We ran r2SCAN on AlSb (Pmmn) and found that its density of electronic states g(E) within roughly 0.2 eV on either side of the Fermi level is 0.514 states/eV per atom and its average Fermi velocity is 7.188 10⁵ m/s.

We ran LDA on Hf2GeSiO8 (No. 82) (remark: doubtful) and found that its lattice parameter c is 10.33 Å and its average distance from the Hf site to its 8 nearest neighbors is 2.165 Å.

We ran PBE on HfSi4C5 (No. 156) and found that its theoretical band gap is 1.07 eV.

When NiCuZn2 (No. 47) (+2.4% biaxial strain in the (010) plane, other dimensions held) is calculated with PBE (remark: doubtful), the strain-induced change in total energy is 11.14 meV atom⁻¹.

When Pb2ZrTiO6 (No. 123) is calculated with PBEsol (remark: doubtful), the electron band mass is 0.75 m_0.

When Au5As (No. 155) is calculated with r2SCAN, the theoretical band gap is 0.00 eV.

When HfZr3Se8 (No. 6) is calculated with PBE, the enthalpy of formation is -1.30 eV per atom.

When Ga2AsSb (No. 26) (-1% uniaxial strain along [100]) is calculated with SevenNet-0+D3(BJ) (machine-learned potential), the strain-induced change in total energy is 0.420 meV atom⁻¹ and the uniaxial stress (tension positive) is -0.528 GPa.

We ran PBEsol on In4GaAlN6 (P3m1) (remark: doubtful: the gap is so narrow that the bands may be inverted) and found that its electron band mass is 0.05 m_0.

We ran HSE06@PBE on Ga2SeS (No. 156) and found that its theoretical minimum direct band gap is 1.750 eV.

We ran PBE on SiGe2N4 (No. 6) and found that its mean atomic volume is 12.0 Å³/atom.

When a 2D sheet of GaS is calculated with PBE, the mean nearest-neighbor separation is 2.359 Å, the geometric thickness (center to center of the outermost atoms) is 4.647 Å, the unit cell dimension a is 3.627 Å and the average distance from the S site to its 3 nearest neighbors is 2.359 Å.